[TASK] K2ZnCdSTe2 (Cm): directionally averaged hole effective mass (harmonic mean) = 0.651 m_e
[SCAN+rVV10] hexagonal Li2Ba2BiAs (#187): directionally averaged hole effective mass (harmonic mean) = 0.258 m_e
[GLLB-SC] orthorhombic BeCdSe2 (#26): directionally averaged hole effective mass (harmonic mean) = 0.457 m_e
[DFT (LDA)] ScY2Ga2N5 (R3m) (remark: doubtful): directionally averaged hole effective mass (harmonic mean) = 4.704 m_e
[DFT-r2SCAN] monoclinic Hf3S5Se (#8): directionally averaged hole effective mass (harmonic mean) = 0.474 m_e
[TM] rhombohedral Cu2ZrCl6 (#148) (remark: doubtful): directionally averaged hole effective mass (harmonic mean) = 2.302 m_e
[HLE17] KCu3Se2 (P-3m1): directionally averaged hole effective mass (harmonic mean) = 0.880 m_e
[r2SCAN+SOC] rhombohedral K2AgYI6 (#146): directionally averaged hole effective mass (harmonic mean) = 0.832 m_e
[r2SCAN+D3(BJ)] triclinic Rb2Sb2SSe3 (#1): directionally averaged hole effective mass (harmonic mean) = 1.952 m_e
[r2SCAN+D3(BJ)-ATM] tetragonal Li2CdBr4 (#111): directionally averaged hole effective mass (harmonic mean) = 1.195 m_e
[DFT-r2SCAN] cubic Na2PdH6 (#225): directionally averaged hole effective mass (harmonic mean) = 1.004 m_e
[DFT-PBEsol] InAl3AsSb3 (R3m): directionally averaged hole effective mass (harmonic mean) = 0.153 m_e, VRH shear modulus G = 28.18 GPa, polycrystalline Young's modulus (Hill) = 72.07 GPa, stiffness matrix element C11 = 97.17 GPa, stiffness matrix element C12 = 35.31 GPa
[optB88-vdW] Ag2CuPS4 (I-4): directionally averaged hole effective mass (harmonic mean) = 0.883 m_e
[AM05] trigonal HgMg3Se3Te (#156): directionally averaged hole effective mass (harmonic mean) = 0.224 m_e
[DFT-r2SCAN] tetragonal ordered Cd0.8Hg0.2S (#82): directionally averaged hole effective mass (harmonic mean) = 0.301 m_e
[BEEF-vdW] triclinic YVS4 (#2) (remark: doubtful): directionally averaged hole effective mass (harmonic mean) = 2.296 m_e